Compound, Space group, Case, Functional, Remark, Result
rubidium chromium selenide RbCrSe₂, No. 164, -, r2SCAN meta-GGA, -, net magnetization 0.75 μB per atom
BaBi₄O₆Cl₂, No. 139, "I at the Cl position, 1 out of 4", r2SCAN+D3(BJ), -, cell length a 3.951 Å; unit cell dimension c 32.63 Å; ⟨d⟩ from the doped site to its 21 NNs 3.814 Å; per-atom volume change ΔV/V0 4.551 %
6R-tantalum diselenide, -, "Na at the Ta position (site 1 of 2), 1 out of 8", SCAN+rVV10, "doubtful: the cells may differ in a second way, such as a distortion that only some of them made, so their differences needn't come from the stated change", DOS within ~0.4 eV of EF 0.473 states/eV per atom
TaTe₂Br₂, No. 12, -, r2SCAN meta-GGA, -, DOS within ~0.2 eV of EF 0.364 states/eV per atom
MgZn₃S₂Te₂, No. 156, "neutral Te vacancy (site 1 of 4), 48 atoms per supercell", HSE06 hybrid DFT, -, computed widest DOS gap near the Fermi level EF 0.847 eV; computed electronic gap between occupied and empty levels 0.847 eV
strontium nickel copper silicide SrNiCuSi, No. 187, "Au at the Cu position, 1 out of 8", DFT-LDA, doubtful: it includes the strain energy of another functional's geometry, ΔE_sub -0.21 eV
MgLuAlO4, R3m, "(11-20) surface, 5.0 Å film", DFT (PBEsol), -, EA 2.21 eV
Ir₂InGa intermetallic, No. 123, -, r2SCAN+SOC, -, DOS within ~0.2 eV of EF 0.301 states/eV per atom; average Fermi velocity 7.290 10⁵ m/s
LaYRu4, F-43m, "neutral Y vacancy, 24-atom cell, from the pure elements", HSE06 hybrid DFT, doubtful: it includes the strain energy of another functional's geometry, defect formation energy 3.01 eV
cobalt silicide Co₂Si₃, -, "(0001)-oriented film, thickness ≈ 9 Å, Ge substituted for the outermost Si", DFT (PBEsol), -, WF 4.76 eV
Ti₂TaNbAl₁₂ intermetallic, No. 123, "Hg at the Al position (next to 8 Al and 4 Nb), 2.08% Hg doping", r2SCAN meta-GGA, -, DOS within ~0.4 eV of EF 0.309 states/eV per atom
Y₃Cu₂Zn₄ intermetallic, -, "(001)-oriented film, ca. 8 Å thick, in the ordered crystal's own setting, outermost Y sites occupied by Lu", vdW-DF-cx, -, computed E_gap 0.00 eV
HfTiS2Se2, C2/m, "N substituting for S, 1 in 12", r2SCAN+D3(BJ), -, cell length a 13.38 Å; lattice parameter b 3.566 Å; unit cell dimension c 6.191 Å; ⟨d⟩ from the doped site to its 3 NNs 1.997 Å; per-atom volume change ΔV/V0 -1.653 %
hafnium silicide Hf₃Si, No. 82, "(100) facet, 10.8 Å slab", HSE06 hybrid DFT, -, computed E_gap 0.00 eV
yttrium oxychloride, No. 166, "Te at the Cl position, 1 out of 8", r2SCAN+D3(BJ)-ATM, "doubtful: differences from other cells or methods may come from unequal k-meshes, smearings or other settings", largest atomic spin magnetic moment 0.664 Bohr magnetons
hexagonal Mn₃Ge, -, "Na at the Mn position, 1 out of 18", HSE06 hybrid DFT, doubtful: it includes the strain energy of another functional's geometry, ΔE_sub -0.41 eV